{"formula": "m-HfO2", "case": "nitrogen incorporated on the oxygen sublattice (N(O)), charge 0, spin 1/2, on the O site with 3 Hf at a mean 2.08 Å, about C1 symmetry, nucleus: Hf with 6 O at 2.05 to 2.27 Å and 1 N at 2.11 Å, 2.11 Å from the atom with the most spin", "xc": "DD-PBE0 on HSE06 geometries", "remark": "this charge is never the stable one; the isotropic part lacks core polarization", "¹⁷⁷Hf Fermi contact hyperfine interaction [MHz]": -22.2, "dipolar ¹⁷⁷Hf hyperfine coupling constant T (A∥ = a_iso + 2T) [MHz]": 1.67}